{"formula": "wet-etch step in which aqueous NH2OH, reacting through its O, breaks the Ga-O bond of Ga(OH)2(H2O)-OGa(OH)2(H2O) (cluster model for Ga2O3)", "case": "explicit solvation by 3 further H2O, 1 mol dm⁻³ etchant, mechanism in which the metal first coordinates the new ligand", "xc": "ωB97M-V/SMD//B3LYP-D4", "remark": "this method missed its lab check; the metal has fewer neighbors than in many solids, so may react far more easily than its film; the metal may hold too few waters; ωB97M-V's barriers on metals are below measured ones; forms with a further bridge, which can be much lower, were left out", "maximum Gibbs energy rise from the reactants or any minimum to a later transition state at 25 °C [kJ mol⁻¹]": 29.9, "log10 of the per-bond transition state theory rate in s⁻¹ at 25 °C in 1 M etchant": 7.6}
{"formula": "the aqueous cleavage of the Si-O bond of Si(GeH3)3-OH (a cluster model of SiGe) by water (helped by H3PO4)", "case": "3 further explicit waters, etchant at 1 mol/L, an alternative to the lowest path found, direct path with no adduct", "xc": "LC-ωPBE-D3(BJ)/SMD//B3LYP-D4", "remark": "this method missed its lab check", "maximum Gibbs energy rise from the reactants or any minimum to a later transition state at 25 °C [kJ mol⁻¹]": 79.6}
{"formula": "wet-etch step in which H3PO4 in water breaks the Zr-O bond of the ZrO2 cluster model ZrF3-OZr(OH)3", "case": "3 further explicit waters, etchant at 1 mol/L, a second alternative to the lowest path found, a path on which the metal first binds the new group", "xc": "LC-ωPBE-D3(BJ)/SMD//B3LYP-D4", "remark": "this method missed its lab check; the metal has fewer neighbors than in many solids, so may react far more easily than its film; the metal may hold too few waters; ωB97M-V's barriers on metals are below measured ones; forms with a further bridge, which can be much lower, were left out", "maximum Gibbs energy rise from the reactants or any minimum to a later transition state at 25 °C [kJ mol⁻¹]": 46.2}
{"formula": "Si-Si bond oxidation by H2O2 in water (silicon cluster model Si(SiH3)(OH)2-SiH3)", "case": "1 M etchant, 4 extra explicit solvent waters, competing path to the lowest found, oxidation in multiple steps", "xc": "r²SCAN-D4/SMD//B3LYP-D4", "remark": "this method missed its lab check", "maximum Gibbs energy rise from the reactants or any minimum to a later transition state at 25 °C [kJ mol⁻¹]": 58.9}
{"formula": "attack of water that breaks the Si–Si bond of the SiGe cluster model SiF3-Si(SiH3)(GeH3)2 in the aqueous phase", "case": "microsolvated by 3 additional waters, in pure water, associative channel, not the lowest located", "xc": "r²SCAN-D4/SMD//B3LYP-D4", "remark": "this method missed its lab check", "maximum Gibbs energy rise from the reactants or any minimum to a later transition state at 25 °C [kJ mol⁻¹]": 68.1}
{"formula": "Si–H bond cleavage in SiH2(OH)-H by OH⁻ in aqueous solution", "case": "3 additional explicit waters, etchant concentration 1 mol/L, associative mechanism, alternative to the lowest-energy path located", "xc": "r²SCAN-D4/SMD//B3LYP-D4", "remark": "this method missed its lab check", "maximum Gibbs energy rise from the reactants or any minimum to a later transition state at 25 °C [kJ mol⁻¹]": 55.3}
{"formula": "Si–N bond cleavage in the silicon nitride cluster model Si(NH2)2(OH)-NH2 by HF with H3PO4 in aqueous solution", "case": "3 additional explicit water molecules, 1 M preassociated etchant, alternative associative pathway, not the lowest path found", "xc": "PBE0-D3(BJ)/SMD//B3LYP-D4", "remark": "this method missed its lab check; ωB97M-V's Si-N barriers are far below those from measured etch rates", "maximum Gibbs energy rise from the reactants or any minimum to a later transition state at 25 °C [kJ mol⁻¹]": 43.0}
{"formula": "wet-etch step in which HBr in water breaks the Ga-Sb bond of the GaSb cluster model Ga(OH)2(H2O)-SbH2", "case": "microsolvated by 3 additional H2O, c(preassociated etchant) = 1 mol/L, entering ligand first adds to the metal center", "xc": "ωB97M-V/SMD//B3LYP-D4", "remark": "this method missed its lab check; the metal has fewer neighbors than in many solids, so may react far more easily than its film; the metal may hold too few waters; ωB97M-V's barriers on metals are below measured ones", "maximum Gibbs energy rise from the reactants or any minimum to a later transition state at 25 °C [kJ mol⁻¹]": 107.1, "log10 of the per-bond transition state theory rate in s⁻¹ at 25 °C with 1 M preformed etchant complex": -6.0}
{"formula": "the aqueous cleavage of the Si-Ge bond of Si(OH)3-Ge(SiH3)3 (a cluster model of SiGe) by OH⁻", "case": "3 further explicit waters, etchant at 1 mol/L, associative path", "xc": "LC-ωPBE-D3(BJ)/SMD//B3LYP-D4", "remark": "this method missed its lab check; ωB97M-V's barriers for Ge and SiGe are far above those from measured etch rates", "maximum Gibbs energy rise from the reactants or any minimum to a later transition state at 25 °C [kJ mol⁻¹]": 58.7, "log10 of the per-bond transition state theory rate in s⁻¹ at 25 °C in 1 M etchant": 2.5}
{"formula": "aqueous cleavage of the Ge-H bond of Ge(GeH3)3-H (a cluster model of germanium) by HF with H3O⁺", "case": "3 extra explicit H2O, [preassociated etchant] = 1 M, direct route, no adduct", "xc": "r²SCAN-D4/SMD//B3LYP-D4", "remark": "this method missed its lab check; ωB97M-V's barriers for Ge and SiGe are far above those from measured etch rates", "maximum Gibbs energy rise from the reactants or any minimum to a later transition state at 25 °C [kJ mol⁻¹]": 124.2, "log10 of the per-bond transition state theory rate in s⁻¹ at 25 °C with 1 M preformed etchant complex": -9.0}
{"formula": "aqueous cleavage of the Si-O bond of Si(CH2CH2CF3)(OH)2-OSiH3 (a cluster model of a low-k film or a silane's monolayer) by HF2⁻", "case": "3 additional explicit H₂O, etchant at 1 mol L⁻¹, associative reaction path", "xc": "ωB97M-V/C-PCM//B3LYP-D4", "remark": "this method missed its lab check", "maximum Gibbs energy rise from the reactants or any minimum to a later transition state at 25 °C [kJ mol⁻¹]": 57.2, "log10 of the per-bond transition state theory rate in s⁻¹ at 25 °C in 1 M etchant": 2.8}
{"formula": "NH3-aided aqueous reaction of water with the SiGe model cluster Ge(SiH3)2(OH)-SiH3 that breaks the Ge–Si bond", "case": "3 additional explicit waters, etchant concentration 1 mol/L, direct mechanism with no adduct formation, alternative to the lowest-energy path located", "xc": "PBE0-D3(BJ)/SMD//B3LYP-D4", "remark": "this method missed its lab check; rough, as a constrained structure stands in for a saddle; ωB97M-V's barriers for Ge and SiGe are far above those from measured etch rates", "maximum Gibbs energy rise from the reactants or any minimum to a later transition state at 25 °C [kJ mol⁻¹]": 119.1}
{"formula": "aqueous oxidation of the Si-Si bond of Si(OH)-Si at a corner of a ten-atom cage cut from silicon and capped with H, as on a (111) face (a cluster model of silicon) by H2SO5", "case": "3 extra explicit H2O, preassociated etchant at 1 mol/L, multistep oxidation", "xc": "PBE0-D3(BJ)/SMD//B3LYP-D4", "remark": "this method missed its lab check", "maximum Gibbs energy rise from the reactants or any minimum to a later transition state at 25 °C [kJ mol⁻¹]": 83.1, "log10 of the per-bond transition state theory rate in s⁻¹ at 25 °C with 1 M preformed etchant complex": -1.8}
{"formula": "hydrolysis of the Ge-Ge bond in Ge(GeH3)(OH)2-GeH3 (a cluster model of germanium) in aqueous solution", "case": "6 additional explicit water molecules, pure water, direct pathway without an adduct", "xc": "r²SCAN-D4/SMD//B3LYP-D4", "remark": "this method missed its lab check; ωB97M-V's barriers for Ge and SiGe are far above those from measured etch rates", "maximum Gibbs energy rise from the reactants or any minimum to a later transition state at 25 °C [kJ mol⁻¹]": 116.3, "log10 of the Eyring rate constant per bond (s⁻¹) in pure water at 25 °C": -7.6}
{"formula": "wet-etch step in which HF in water breaks the Ti-O bond of the TiO2 cluster model Ti(OH)3-OTi(OH)3", "case": "1 extra explicit water, etchant concentration 1 mol dm⁻³, route on which the metal binds the new group first", "xc": "LC-ωPBE-D3(BJ)/SMD//B3LYP-D4", "remark": "this method missed its lab check; the metal has fewer neighbors than in many solids, so may react far more easily than its film; the metal may hold too few waters; ωB97M-V's barriers on metals are below measured ones; forms with a further bridge, which can be much lower, were left out", "maximum Gibbs energy rise from the reactants or any minimum to a later transition state at 25 °C [kJ mol⁻¹]": 49.0, "log10 of the per-bond transition state theory rate in s⁻¹ at 25 °C in 1 M etchant": 4.2}
{"formula": "oxidation of the Si–H bond in the SiGe cluster model Si(GeH3)F2–H by HO2⁻ in water", "case": "explicit solvation by 3 extra waters, 1 molar etchant, oxidation in more than one elementary step", "xc": "ωB97M-V/SMD//B3LYP-D4", "remark": "this method missed its lab check; probably too high, as this functional overestimates saddles with a long O-O bond", "ΔG‡ at 25 °C (maximum rise in G from the reactants or any prior on- or off-path minimum) [kJ mol⁻¹]": 79.2, "log10 of the per-bond transition state theory rate in s⁻¹ at 25 °C in 1 M etchant": -1.1}
{"formula": "aqueous cleavage of the Si-O bond of Si-OH at a bridgehead of the cage Si(OSiH2O)3SiH (a cluster model of SiO2) by acid hydrolysis with H3O⁺", "case": "3 additional explicit H₂O, etchant at 1 mol L⁻¹, associative reaction path", "xc": "ωB97M-V/C-PCM//B3LYP-D4", "remark": "this method missed its lab check; probably too high, as the hydronium must stay beside the bond", "maximum Gibbs energy rise from the reactants or any minimum to a later transition state at 25 °C [kJ mol⁻¹]": 87.4, "log10 of the per-bond transition state theory rate in s⁻¹ at 25 °C in 1 M etchant": -2.5}
{"formula": "Si-Br bond cleavage in Si(SiH3)3-Br (cluster model of halogen-etched Si) by aqueous HF2⁻", "case": "4 additional explicit H₂O, etchant at 1 mol L⁻¹, associative reaction path", "xc": "r²SCAN-D4/SMD//B3LYP-D4", "remark": "this method missed its lab check; rough, as its top isn't a saddle", "maximum Gibbs energy rise from the reactants or any minimum to a later transition state at 25 °C [kJ mol⁻¹]": 23.2, "log10 of the per-bond transition state theory rate in s⁻¹ at 25 °C in 1 M etchant": 8.7}
{"formula": "the aqueous cleavage of the Zr-N bond of Zr(OH)3-NHZr(OH)3 (a cluster model of the oxidised surface of a nitride of Zr) by HF2⁻", "case": "3 further explicit waters, etchant at 1 mol/L, a path on which the metal first binds the new group", "xc": "LC-ωPBE-D3(BJ)/SMD//B3LYP-D4", "remark": "this method missed its lab check; the metal has fewer neighbors than in many solids, so may react far more easily than its film; the metal may hold too few waters; ωB97M-V's barriers on metals are below measured ones; forms with a further bridge, which can be much lower, were left out", "maximum Gibbs energy rise from the reactants or any minimum to a later transition state at 25 °C [kJ mol⁻¹]": 71.7, "log10 of the per-bond transition state theory rate in s⁻¹ at 25 °C in 1 M etchant": 0.2}
{"formula": "the aqueous cleavage of the Ge-Si bond of Ge(OH)2-Si on an edge of a ten-atom cage cut from silicon and capped with H, as on a (100) face, with Si elsewhere (a cluster model of SiGe) by OH⁻", "case": "3 further explicit waters, etchant at 1 mol/L, associative path", "xc": "PBE0-D3(BJ)/SMD//B3LYP-D4", "remark": "this method missed its lab check; ωB97M-V's barriers for Ge and SiGe are far above those from measured etch rates", "maximum Gibbs energy rise from the reactants or any minimum to a later transition state at 25 °C [kJ mol⁻¹]": 69.7, "log10 of the per-bond transition state theory rate in s⁻¹ at 25 °C in 1 M etchant": 0.6}
{"formula": "Ge–O bond cleavage in Ge(OH)-OGeOH (a cluster model of GeO) by HF2⁻ in aqueous solution", "case": "3 additional explicit H₂O, etchant at 1 mol L⁻¹, associative reaction path", "xc": "PBE0-D3(BJ)/SMD//B3LYP-D4", "remark": "this method missed its lab check", "ΔG‡ at 25 °C (maximum rise in G from the reactants or any prior on- or off-path minimum) [kJ mol⁻¹]": 54.4, "log10 of the per-bond transition state theory rate in s⁻¹ at 25 °C in 1 M etchant": 3.3}
{"formula": "wet-etch step in which H3PO4(aq) cleaves the Ga-O bond of Ga(OH)2(H2O)-OZn(OH)(H2O)2 (a cluster standing in for IGZO, ITO or another oxide of In, Ga, Zn or Sn)", "case": "with 3 extra water molecules treated explicitly, 1 mol L⁻¹ etchant, direct pathway involving no adduct", "xc": "r²SCAN-D4/SMD//B3LYP-D4", "remark": "this method missed its lab check; another path, with a much lower barrier, may be taken instead; the metal has fewer neighbors than in many solids, so may react far more easily than its film; the metal may hold too few waters; ωB97M-V's barriers on metals are below measured ones; forms with a further bridge, which can be much lower, were left out", "maximum Gibbs energy rise from the reactants or any minimum to a later transition state at 25 °C [kJ mol⁻¹]": 35.0, "log10 of the per-bond transition state theory rate in s⁻¹ at 25 °C in 1 M etchant": 6.7}
{"formula": "O-O-bond-conserving cleavage of the Si-N bond of SiF3-N(SiH3)2 by H2O2 in water (cluster model of silicon nitride)", "case": "3 additional explicit H₂O, etchant at 1 mol L⁻¹, associative reaction path", "xc": "ωB97M-V/C-PCM//B3LYP-D4", "remark": "this method missed its lab check; ωB97M-V's Si-N barriers are far below those from measured etch rates", "maximum Gibbs energy rise from the reactants or any minimum to a later transition state at 25 °C [kJ mol⁻¹]": 68.0, "log10 of the per-bond transition state theory rate in s⁻¹ at 25 °C in 1 M etchant": 0.9}
{"formula": "the aqueous cleavage of the Ge-O bond of GeH3-OH by OH⁻", "case": "3 further explicit waters, etchant at 1 mol/L, associative path", "xc": "LC-ωPBE-D3(BJ)/SMD//B3LYP-D4", "remark": "this method missed its lab check", "maximum Gibbs energy rise from the reactants or any minimum to a later transition state at 25 °C [kJ mol⁻¹]": 43.4, "log10 of the per-bond transition state theory rate in s⁻¹ at 25 °C in 1 M etchant": 5.2}
{"formula": "aqueous cleavage of the Si-N bond of the silicon-rich nitride cluster model Si(SiH3)2(NH2)-NHSiH3 by H3PO4", "case": "3 additional explicit H₂O, etchant at 1 mol L⁻¹, associative reaction path", "xc": "PBE0-D3(BJ)/SMD//B3LYP-D4", "remark": "this method missed its lab check; rough, as its top isn't a saddle; ωB97M-V's Si-N barriers are far below those from measured etch rates", "maximum Gibbs energy rise from the reactants or any minimum to a later transition state at 25 °C [kJ mol⁻¹]": 23.3, "log10 of the per-bond transition state theory rate in s⁻¹ at 25 °C in 1 M etchant": 8.7}
{"formula": "aqueous cleavage of the Si-Ge bond of SiH2-Ge on an edge of a ten-atom cage cut from silicon and capped with H, as on a (100) face, with Si elsewhere (a cluster model of SiGe) by HF2⁻", "case": "3 additional explicit H₂O, etchant at 1 mol L⁻¹, associative reaction path", "xc": "ωB97M-V/C-PCM//B3LYP-D4", "remark": "this method missed its lab check; rough, as its top isn't a saddle; ωB97M-V's barriers for Ge and SiGe are far above those from measured etch rates", "maximum Gibbs energy rise from the reactants or any minimum to a later transition state at 25 °C [kJ mol⁻¹]": 71.0, "log10 of the per-bond transition state theory rate in s⁻¹ at 25 °C in 1 M etchant": 0.4}
{"formula": "the aqueous cleavage of the Ge-Ge bond of Ge(GeH3)(OH)2-GeH3 (a cluster model of germanium) by HF", "case": "4 further explicit waters, etchant at 1 mol/L, an alternative to the lowest path found, associative path", "xc": "PBE0-D3(BJ)/SMD//B3LYP-D4", "remark": "this method missed its lab check; the vibrations don't confirm a saddle; ωB97M-V's barriers for Ge and SiGe are far above those from measured etch rates", "maximum Gibbs energy rise from the reactants or any minimum to a later transition state at 25 °C [kJ mol⁻¹]": 133.4}
{"formula": "Si–Ge oxidation by ClO⁻(aq) in SiGe modeled as the SiH3-GeH3 cluster", "case": "1 M etchant, 3 extra explicit solvent waters, competing path to the lowest found, oxidation in multiple steps", "xc": "LC-ωPBE-D3(BJ)/SMD//B3LYP-D4", "remark": "this method missed its lab check; the vibrations don't confirm a saddle; only the oxidant's O transfer was searched, and its Cl transfer may be much faster; ωB97M-V's barriers for Ge and SiGe are far above those from measured etch rates", "maximum Gibbs energy rise from the reactants or any minimum to a later transition state at 25 °C [kJ mol⁻¹]": 85.5}
{"formula": "the aqueous oxidation of the Si-Si bond of Si(SiH3)3-SiH3 (a cluster model of silicon) by ClO⁻", "case": "3 further explicit waters, etchant at 1 mol/L, multistep oxidation", "xc": "LC-ωPBE-D3(BJ)/SMD//B3LYP-D4", "remark": "this method missed its lab check; only the oxidant's O transfer was searched, and its Cl transfer may be much faster", "maximum Gibbs energy rise from the reactants or any minimum to a later transition state at 25 °C [kJ mol⁻¹]": 74.1, "log10 of the per-bond transition state theory rate in s⁻¹ at 25 °C in 1 M etchant": -0.2}
{"formula": "acid hydrolysis of the Si–O bond in the SiO2 cluster model Si(OH)F2-OSiH3 by aqueous H3O⁺", "case": "4 additional explicit H₂O, etchant at 1 mol L⁻¹, associative reaction path", "xc": "LC-ωPBE-D3(BJ)/SMD//B3LYP-D4", "remark": "this method missed its lab check; probably too high, as the hydronium must stay beside the bond", "maximum Gibbs energy rise from the reactants or any minimum to a later transition state at 25 °C [kJ mol⁻¹]": 63.9, "log10 of the per-bond transition state theory rate in s⁻¹ at 25 °C in 1 M etchant": 1.6}
{"formula": "Si–Si bond cleavage in the silicon cluster model SiH3-SiH3 by HF2⁻ in aqueous solution", "case": "1 additional explicit water molecule(s), etchant 1 mol/L, associative pathway", "xc": "ωB97M-V/SMD//B3LYP-D4", "remark": "this method missed its lab check; with so few waters the barrier may be far off", "maximum Gibbs energy rise from the reactants or any minimum to a later transition state at 25 °C [kJ mol⁻¹]": 95.1, "log10 of the per-bond transition state theory rate in s⁻¹ at 25 °C in 1 M etchant": -3.9, "decimal logarithm of the second-order Eyring rate coefficient per bond in dm³ mol⁻¹ s⁻¹ at 25 °C and infinite dilution": -3.9}
{"formula": "the aqueous oxidation of the Si-H bond of SiH2(OH)-H by H2O2", "case": "3 further explicit waters, etchant at 1 mol/L, an alternative to the lowest path found, multistep oxidation", "xc": "LC-ωPBE-D3(BJ)/SMD//B3LYP-D4", "remark": "this method missed its lab check", "maximum Gibbs energy rise from the reactants or any minimum to a later transition state at 25 °C [kJ mol⁻¹]": 151.4}